Within r²SCAN, Pt2Pd3 (I4/mmm) is found to have a compression modulus of 215 GPa.
AuAg5 (Amm2) was studied in r²SCAN, where its shear elastic modulus equals 28.9 GPa, its E equals 79.8 GPa, its Poisson's ratio ν equals 0.38, its ρ_calc equals 11.7 g/cm^3, its bulk modulus equals 110 GPa and its universal elastic anisotropy index equals 0.29.